Compound & Case & Method & Remark & Mean length of the stretching bonds [Å] \\
\hline
amorphous SiO2 with 4.1 OH per nm² & band of the Si-O stretch of OH bonded to Si (the lower in wavenumber of 2 such; one mode per cell) at the reacting site after the step O-H* + SiMe3(NMe2) → O-SiMe2(NMe2)* + CH4, 1.5 nm² cell & DFT (PBEsol) & one small patch, and a learned potential made the glass; the product may have lower forms & 1.635 \\